Relaxed structures from a DFT study of interstitial Ti at the perfect screw dislocation in Ge (Fd-3m)

They can include metastable forms and reference structures, such as a clean host or a free molecule. Learned potentials proposed many of the starting structures, and made any amorphous part.

The defect in the dipole's cell (Ge576Ti, charge -2, net moment 0.1 μB), relaxed in r2SCAN:
577
Lattice="21.2816 -19.7002 2.0054 20.7081 19.7002 -2.014 0 0 16.0607" pbc="T T T"
Ge 30.173 10.265 -0.988
Ge 13.868 9.375 -0.782
Ge 27.838 9.493 -0.756
Ge 13.867 6.912 -0.694
Ge 16.188 10.211 -0.619
Ge 23.18 10.284 -0.566
Ge 16.182 12.674 -0.604
Ge 25.49 13.592 -0.607
Ge 18.562 6.127 -0.503
Ge 25.525 6.196 -0.544
Ge 20.875 6.977 -0.48
Ge 20.863 9.437 -0.532
Ge 23.171 12.745 -0.52
Ge 18.499 13.509 -0.496
Ge 18.473 15.969 -0.363
Ge 18.596 3.671 -0.346
Ge 20.779 16.822 -0.322
Ge 20.708 19.277 -0.05
Ge 14.197 -0.478 0.05
Ge 33.915 0.332 0.003
Ge 16.458 0.374 -0.036
Ge 23.268 0.434 -0.043
Ge 40.813 0.41 0
Ge 27.863 -0.389 0.054
Ge 5.829 0.475 0.096
Ge 25.757 -3.666 0.399
Ge 14.126 -2.939 0.368
Ge 5.706 2.92 0.377
Ge 36.075 3.636 0.426
Ge 28.074 -2.825 0.539
Ge 30.057 0.554 0.481
Ge 33.759 2.78 0.588
Ge 8.041 3.664 0.621
Ge 11.83 -6.29 0.75
Ge 11.845 -3.871 0.66
Ge 8.046 6.142 0.722
Ge 30.471 -6.978 0.838
Ge 31.341 7.018 0.931
Ge 10.362 9.408 0.983
Ge 31.353 9.467 0.983
Ge 9.473 -6.978 1.088
Ge 10.362 6.944 1.07
Ge 32.808 -6.223 1.169
Ge 32.816 -3.769 1.215
Ge 28.998 6.278 1.235
Ge 12.706 10.161 1.201
Ge 29.002 3.851 1.298
Ge 26.675 10.302 1.298
Ge 7.064 -2.771 1.438
Ge 12.754 2.794 1.393
Ge 15.054 6.101 1.367
Ge 17.368 9.389 1.404
Ge 24.352 9.473 1.429
Ge 26.675 12.767 1.353
Ge 15.022 13.458 1.406
Ge 35.125 -2.945 1.534
Ge 15.074 3.64 1.538
Ge 22.046 6.166 1.541
Ge 17.376 6.932 1.471
Ge 24.36 7.013 1.471
Ge 19.682 10.239 1.471
Ge 19.671 12.699 1.507
Ge 21.984 13.544 1.51
Ge 4.752 -3.64 1.567
Ge 26.72 2.92 1.615
Ge 10.755 -0.568 1.673
Ge 19.768 2.854 1.704
Ge 22.074 3.706 1.69
Ge 21.95 16.003 1.656
Ge 35.092 -0.499 1.941
Ge 17.547 -0.453 2.041
Ge 24.382 -0.399 2.016
Ge 2.283 0.436 1.994
Ge 12.974 0.368 1.964
Ge 19.847 0.402 1.996
Ge 37.372 0.374 2.014
Ge 26.639 0.455 1.962
Ge 6.959 -0.344 2.13
Ge 20.043 -16.835 2.283
Ge 22.347 -15.984 2.301
Ge 22.247 -3.699 2.298
Ge 17.608 -2.91 2.273
Ge 24.552 -2.847 2.342
Ge 22.324 -13.525 2.436
Ge 19.963 -6.999 2.435
Ge 22.277 -6.156 2.442
Ge 15.299 -3.751 2.379
Ge 37.268 2.825 2.373
Ge 4.539 3.739 2.392
Ge 17.662 -12.759 2.488
Ge 24.638 -12.685 2.509
Ge 17.655 -10.298 2.533
Ge 24.639 -10.225 2.537
Ge 19.972 -9.458 2.483
Ge 15.308 -6.206 2.526
Ge 15.341 -13.596 2.591
Ge 26.962 -6.926 2.601
Ge 10.629 -2.895 2.605
Ge 26.955 -9.384 2.67
Ge 12.993 -7.034 2.748
Ge 29.314 -3.655 2.652
Ge 32.551 3.659 2.714
Ge 12.987 -9.482 2.75
Ge 29.299 -6.129 2.779
Ge 9.196 2.999 2.755
Ge 32.545 6.126 2.839
Ge 9.094 0.592 3.047
Ge 30.062 0.643 3.011
Ge 30.175 10.285 3.043
Ge 11.549 6.102 3.15
Ge 33.998 -7.096 3.18
Ge 8.301 -6.121 3.165
Ge 31.654 -2.93 3.194
Ge 8.318 -3.649 3.288
Ge 30.198 3.048 3.257
Ge 11.55 3.634 3.306
Ge 13.88 6.905 3.34
Ge 27.848 7.028 3.303
Ge 13.877 9.36 3.258
Ge 27.845 9.488 3.282
Ge 16.202 10.179 3.398
Ge 23.172 10.277 3.449
Ge 16.201 12.628 3.413
Ge 25.483 13.581 3.401
Ge 36.295 -3.784 3.531
Ge 18.549 6.127 3.514
Ge 25.529 6.199 3.476
Ge 20.865 6.973 3.533
Ge 20.855 9.432 3.482
Ge 23.165 12.738 3.494
Ge 18.503 13.502 3.526
Ge 3.544 -2.84 3.635
Ge 16.266 2.819 3.614
Ge 25.553 3.741 3.617
Ge 38.596 -2.923 3.677
Ge 23.249 2.89 3.72
Ge 18.58 3.667 3.668
Ge 18.48 15.964 3.665
Ge 20.78 16.82 3.702
Ge 27.962 -0.329 3.932
Ge 38.556 -0.467 3.969
Ge 3.367 -0.396 3.995
Ge 21.024 -0.421 4.033
Ge 16.312 0.372 3.99
Ge 23.311 0.437 4.019
Ge 33.996 0.375 4.001
Ge 40.846 0.397 4.013
Ge 20.68 19.271 4.016
Ge 31.798 -0.627 4.113
Ge 13.994 -0.491 4.101
Ge 5.626 0.461 4.081
Ge 23.516 -16.81 4.282
Ge 18.868 -16.025 4.33
Ge 18.777 -3.73 4.298
Ge 21.083 -2.877 4.276
Ge 18.799 -6.188 4.438
Ge 25.763 -3.641 4.408
Ge 14.123 -2.938 4.384
Ge 5.704 2.921 4.396
Ge 36.071 3.64 4.446
Ge 18.839 -13.565 4.473
Ge 25.806 -13.505 4.521
Ge 21.154 -12.719 4.455
Ge 21.148 -10.258 4.492
Ge 23.466 -9.417 4.53
Ge 16.483 -7.026 4.52
Ge 23.462 -6.954 4.474
Ge 28.082 -2.782 4.52
Ge 14.168 -12.779 4.647
Ge 16.486 -9.485 4.558
Ge 25.782 -6.11 4.564
Ge 11.788 -3.68 4.638
Ge 33.758 2.796 4.615
Ge 28.128 -12.693 4.685
Ge 14.17 -10.324 4.704
Ge 28.13 -10.237 4.693
Ge 7.985 3.853 4.676
Ge 11.784 -6.158 4.754
Ge 7.999 6.271 4.753
Ge 30.459 -9.455 4.937
Ge 30.466 -6.996 4.854
Ge 31.363 6.954 4.92
Ge 10.362 9.417 4.999
Ge 31.36 9.421 4.981
Ge 9.466 -6.953 5.12
Ge 10.355 6.959 5.078
Ge 32.827 -6.322 5.151
Ge 32.827 -3.904 5.173
Ge 12.701 10.174 5.229
Ge 29.04 6.173 5.268
Ge 26.662 10.314 5.312
Ge 7.071 -2.808 5.42
Ge 12.766 2.755 5.444
Ge 29.055 3.706 5.373
Ge 15.054 6.083 5.399
Ge 17.367 9.389 5.438
Ge 24.346 9.47 5.444
Ge 26.66 12.771 5.372
Ge 15.031 13.418 5.404
Ge 35.108 -2.989 5.532
Ge 17.374 6.928 5.5
Ge 24.353 7.01 5.485
Ge 19.685 10.235 5.491
Ge 19.677 12.696 5.528
Ge 21.992 13.547 5.528
Ge 4.755 -3.658 5.573
Ge 26.732 2.921 5.629
Ge 15.083 3.618 5.569
Ge 22.039 6.167 5.553
Ge 9.065 0.549 5.691
Ge 19.762 2.855 5.713
Ge 22.068 3.709 5.698
Ge 21.96 16.007 5.674
Ge 35.172 -0.53 5.915
Ge 17.546 -0.457 6.002
Ge 6.848 -0.386 5.995
Ge 24.553 -0.38 6.035
Ge 19.832 0.4 5.978
Ge 37.42 0.359 6.03
Ge 26.881 0.479 5.984
Ge 12.857 0.324 6.13
Ge 2.274 0.43 6.074
Ge 20.041 -16.849 6.3
Ge 22.346 -15.998 6.315
Ge 22.268 -3.685 6.315
Ge 17.598 -2.912 6.279
Ge 15.292 -3.76 6.398
Ge 24.582 -2.832 6.364
Ge 37.259 2.806 6.387
Ge 4.531 3.735 6.406
Ge 22.325 -13.538 6.451
Ge 17.66 -12.756 6.505
Ge 24.64 -12.695 6.526
Ge 19.975 -9.453 6.501
Ge 19.971 -6.993 6.455
Ge 15.307 -6.217 6.532
Ge 22.288 -6.146 6.46
Ge 15.341 -13.596 6.615
Ge 17.657 -10.295 6.551
Ge 24.634 -10.237 6.552
Ge 26.954 -6.96 6.608
Ge 29.276 -3.672 6.639
Ge 9.198 2.874 6.623
Ge 12.982 -9.492 6.73
Ge 26.959 -9.425 6.678
Ge 12.983 -7.032 6.709
Ge 31.644 -0.653 6.655
Ge 29.274 -6.143 6.786
Ge 10.63 -3.019 6.77
Ge 32.526 3.626 6.76
Ge 32.536 6.104 6.865
Ge 30.173 10.262 7.038
Ge 31.642 -3.054 7.091
Ge 10.726 -0.61 7.062
Ge 33.988 -7.083 7.214
Ge 8.277 -6.114 7.191
Ge 11.529 6.106 7.159
Ge 8.277 -3.648 7.335
Ge 30.229 2.831 7.35
Ge 11.511 3.633 7.29
Ge 27.841 7.03 7.281
Ge 13.869 9.365 7.279
Ge 27.841 9.482 7.274
Ge 13.867 6.905 7.354
Ge 16.19 10.198 7.427
Ge 16.186 12.658 7.449
Ge 25.489 13.592 7.427
Ge 36.313 -3.845 7.499
Ge 18.561 6.131 7.535
Ge 25.528 6.192 7.484
Ge 20.862 9.437 7.503
Ge 23.179 10.283 7.467
Ge 23.17 12.744 7.514
Ge 18.501 13.501 7.542
Ge 3.565 -2.842 7.645
Ge 16.289 2.821 7.642
Ge 25.549 3.733 7.63
Ge 20.875 6.977 7.553
Ge 38.581 -2.93 7.694
Ge 23.242 2.889 7.725
Ge 18.595 3.675 7.689
Ge 18.472 15.96 7.678
Ge 20.776 16.819 7.714
Ge 33.725 0.224 7.804
Ge 38.466 -0.479 8.045
Ge 3.514 -0.393 8.02
Ge 21.001 -0.423 8.019
Ge 16.454 0.375 7.997
Ge 23.306 0.431 7.979
Ge 20.695 19.274 7.987
Ge 14.195 -0.477 8.081
Ge 28.022 -0.34 8.095
Ge 40.763 0.39 8.057
Ge 5.832 0.476 8.13
Ge 23.505 -16.811 8.311
Ge 18.858 -16.032 8.345
Ge 18.772 -3.726 8.308
Ge 21.08 -2.878 8.284
Ge 30.316 0.52 8.301
Ge 25.784 -3.649 8.42
Ge 14.123 -2.939 8.4
Ge 5.708 2.922 8.41
Ge 18.834 -13.572 8.486
Ge 25.805 -13.508 8.546
Ge 21.15 -12.724 8.467
Ge 21.148 -10.264 8.506
Ge 23.466 -9.417 8.544
Ge 16.474 -7.03 8.537
Ge 23.467 -6.956 8.49
Ge 18.79 -6.186 8.451
Ge 36.032 3.589 8.458
Ge 16.478 -9.489 8.574
Ge 25.788 -6.114 8.574
Ge 28.104 -2.793 8.559
Ge 33.717 2.681 8.63
Ge 14.151 -12.773 8.664
Ge 14.152 -10.304 8.716
Ge 28.122 -10.226 8.738
Ge 11.843 -3.872 8.691
Ge 8.043 3.668 8.653
Ge 28.118 -12.676 8.753
Ge 11.828 -6.291 8.78
Ge 8.046 6.147 8.753
Ge 30.448 -6.994 8.864
Ge 31.348 6.98 8.926
Ge 30.454 -9.454 8.954
Ge 10.359 9.42 9.014
Ge 31.357 9.438 8.992
Ge 9.472 -6.98 9.116
Ge 10.362 6.953 9.102
Ge 32.782 -6.255 9.156
Ge 32.766 -3.816 9.204
Ge 12.692 10.204 9.239
Ge 29.017 3.801 9.314
Ge 29.01 6.236 9.261
Ge 26.679 10.295 9.327
Ge 12.756 2.795 9.426
Ge 15.055 6.102 9.41
Ge 26.678 12.762 9.383
Ge 15.005 13.486 9.439
Ge 35.108 -3.078 9.464
Ge 7.065 -2.769 9.472
Ge 17.376 6.937 9.512
Ge 24.365 7.009 9.501
Ge 17.367 9.396 9.453
Ge 24.355 9.469 9.459
Ge 19.683 10.239 9.507
Ge 19.671 12.698 9.545
Ge 21.984 13.544 9.544
Ge 4.753 -3.64 9.6
Ge 26.725 2.914 9.642
Ge 15.075 3.641 9.575
Ge 22.05 6.164 9.571
Ge 10.756 -0.568 9.705
Ge 19.773 2.853 9.733
Ge 22.08 3.704 9.717
Ge 21.95 16.002 9.689
Ge 34.842 -0.692 9.902
Ge 24.434 -0.398 10.037
Ge 2.274 0.437 10.026
Ge 12.975 0.368 9.996
Ge 19.854 0.399 10.017
Ge 26.708 0.451 9.976
Ge 17.552 -0.456 10.066
Ge 37.156 0.32 10.055
Ge 6.967 -0.341 10.159
Ti 32.239 -0.131 10.24
Ge 20.021 -16.851 10.323
Ge 22.33 -15.992 10.334
Ge 22.259 -3.7 10.326
Ge 17.607 -2.912 10.301
Ge 15.299 -3.755 10.408
Ge 24.57 -2.85 10.366
Ge 37.204 2.793 10.42
Ge 4.538 3.744 10.421
Ge 22.317 -13.53 10.467
Ge 17.641 -12.781 10.519
Ge 24.634 -12.684 10.54
Ge 19.965 -9.467 10.512
Ge 19.963 -7.005 10.465
Ge 22.279 -6.159 10.471
Ge 15.316 -13.63 10.621
Ge 17.646 -10.314 10.564
Ge 24.642 -10.22 10.568
Ge 26.979 -6.905 10.627
Ge 15.306 -6.211 10.553
Ge 29.391 -3.591 10.636
Ge 10.63 -2.895 10.637
Ge 26.961 -9.369 10.697
Ge 12.985 -9.493 10.772
Ge 12.992 -7.043 10.774
Ge 29.312 -6.077 10.802
Ge 9.2 3.004 10.785
Ge 32.501 3.654 10.762
Ge 32.519 6.124 10.865
Ge 31.685 -2.604 11.034
Ge 9.1 0.595 11.078
Ge 30.179 10.27 11.059
Ge 33.968 -7.038 11.214
Ge 8.302 -6.124 11.195
Ge 11.551 6.112 11.18
Ge 8.32 -3.651 11.319
Ge 30.155 2.948 11.286
Ge 11.553 3.642 11.336
Ge 27.858 7.011 11.327
Ge 13.868 9.392 11.289
Ge 27.851 9.474 11.307
Ge 13.876 6.928 11.372
Ge 16.192 10.213 11.438
Ge 25.485 13.581 11.429
Ge 30.06 0.5 11.474
Ge 18.553 6.124 11.546
Ge 25.536 6.195 11.506
Ge 20.859 9.431 11.514
Ge 23.176 10.276 11.479
Ge 16.18 12.673 11.457
Ge 23.168 12.736 11.524
Ge 36.262 -3.751 11.55
Ge 16.27 2.814 11.643
Ge 25.56 3.737 11.646
Ge 20.869 6.971 11.563
Ge 18.496 13.512 11.556
Ge 38.573 -2.92 11.704
Ge 3.545 -2.839 11.666
Ge 23.254 2.888 11.748
Ge 18.584 3.664 11.698
Ge 18.468 15.973 11.692
Ge 20.773 16.824 11.729
Ge 38.479 -0.463 11.978
Ge 3.375 -0.393 12.018
Ge 27.875 -0.393 12.028
Ge 16.316 0.368 12.016
Ge 23.317 0.433 12.027
Ge 40.794 0.396 12.025
Ge 20.681 19.278 12.014
Ge 13.997 -0.493 12.129
Ge 21.029 -0.424 12.05
Ge 5.633 0.463 12.107
Ge 23.515 -16.809 12.311
Ge 18.779 -3.732 12.325
Ge 21.087 -2.879 12.301
Ge 33.766 0.637 12.255
Ge 18.823 -16.056 12.364
Ge 25.772 -3.662 12.435
Ge 14.123 -2.94 12.412
Ge 5.709 2.925 12.423
Ge 18.817 -13.584 12.503
Ge 25.809 -13.498 12.55
Ge 21.137 -12.734 12.484
Ge 21.14 -10.269 12.522
Ge 16.481 -7.029 12.548
Ge 23.458 -6.964 12.504
Ge 18.798 -6.19 12.465
Ge 28.102 -2.831 12.534
Ge 36.087 3.728 12.489
Ge 16.48 -9.488 12.585
Ge 23.46 -9.426 12.559
Ge 25.779 -6.124 12.593
Ge 14.152 -12.788 12.677
Ge 28.132 -12.678 12.714
Ge 14.162 -10.331 12.73
Ge 28.139 -10.217 12.721
Ge 11.79 -3.684 12.667
Ge 33.749 3.023 12.73
Ge 7.989 3.861 12.705
Ge 11.785 -6.163 12.781
Ge 8.005 6.282 12.78
Ge 30.476 -6.949 12.87
Ge 30.467 -9.419 12.964
Ge 31.353 6.964 12.958
Ge 10.367 9.441 13.021
Ge 31.356 9.427 13.01
Ge 9.469 -6.965 13.142
Ge 32.773 -3.662 13.106
Ge 10.36 6.978 13.105
Ge 32.798 -6.138 13.151
Ge 12.69 10.248 13.244
Ge 31.587 0.599 13.342
Ge 29.033 6.167 13.308
Ge 26.665 10.313 13.335
Ge 29.05 3.696 13.411
Ge 15.055 6.084 13.42
Ge 26.663 12.77 13.398
Ge 15.006 13.515 13.442
Ge 35.078 -2.861 13.541
Ge 7.075 -2.81 13.452
Ge 12.767 2.756 13.472
Ge 17.375 6.931 13.525
Ge 24.357 7.009 13.513
Ge 17.366 9.394 13.461
Ge 24.35 9.469 13.473
Ge 19.685 10.238 13.518
Ge 4.757 -3.658 13.601
Ge 15.085 3.618 13.594
Ge 22.043 6.165 13.582
Ge 19.676 12.7 13.553
Ge 21.992 13.549 13.555
Ge 9.068 0.551 13.72
Ge 19.765 2.852 13.741
Ge 26.725 2.924 13.672
Ge 22.071 3.707 13.726
Ge 21.959 16.01 13.699
Ge 17.548 -0.46 14.027
Ge 6.851 -0.386 14.023
Ge 35.11 -0.401 13.981
Ge 19.834 0.397 13.999
Ge 26.789 0.474 14.02
Ge 24.492 -0.389 14.074
Ge 2.276 0.434 14.085
Ge 37.395 0.398 14.053
Ge 12.86 0.324 14.159
Ge 20.031 -16.849 14.325
Ge 22.34 -15.999 14.34
Ge 22.269 -3.687 14.342
Ge 17.6 -2.913 14.306
Ge 15.294 -3.76 14.426
Ge 24.584 -2.84 14.388
Ge 37.275 2.846 14.41
Ge 4.535 3.738 14.432
Ge 22.323 -13.539 14.478
Ge 17.676 -12.721 14.536
Ge 19.983 -9.44 14.53
Ge 19.974 -6.985 14.484
Ge 22.289 -6.145 14.489
Ge 24.639 -12.694 14.554
Ge 17.667 -10.27 14.58
Ge 24.635 -10.236 14.582
Ge 26.957 -6.957 14.643
Ge 15.307 -6.217 14.56
Ge 15.362 -13.531 14.652
Ge 26.962 -9.421 14.709
Ge 12.983 -7.032 14.738
Ge 29.267 -3.671 14.685
Ge 9.199 2.877 14.651
Ge 12.98 -9.491 14.758
Ge 29.282 -6.139 14.821
Ge 10.632 -3.02 14.798
Ge 32.518 3.74 14.832
Ge 32.523 6.188 14.938
Ge 10.729 -0.611 15.09
Ge 33.963 -6.982 15.217
Ge 8.282 -6.12 15.217
Ge 31.633 -3.066 15.178
Ge 11.53 6.11 15.182
Ge 11.512 3.636 15.317
Ge 27.832 7.045 15.308
Ge 8.281 -3.653 15.364
Ge 31.773 -0.677 15.412
Ge 30.232 2.843 15.41
Ge 36.266 -3.719 15.547
Ge 38.579 -2.899 15.719
Ge 3.564 -2.841 15.672
Ge 16.289 2.818 15.668
Ge 25.541 3.739 15.667
Ge 23.235 2.89 15.759
Ge 3.51 -0.392 16.04
Ge 38.532 -0.446 16.024
Ge 20.976 -0.423 16.053
Ge 23.509 -16.808 16.333
Ge 18.771 -3.723 16.338
Ge 21.079 -2.877 16.313
Ge 18.872 -16.013 16.372
Ge 18.844 -13.555 16.513
Ge 21.157 -12.717 16.496
Ge 21.15 -10.259 16.535
Ge 23.46 -6.961 16.521
Ge 18.792 -6.181 16.481
Ge 25.809 -13.504 16.573
Ge 16.484 -9.475 16.605
Ge 23.466 -9.419 16.574
Ge 16.476 -7.02 16.567
Ge 25.779 -6.128 16.608
Ge 14.157 -12.74 16.705
Ge 28.124 -12.67 16.782
Ge 14.154 -10.28 16.75
Ge 28.13 -10.218 16.77
Ge 30.466 -9.443 16.986
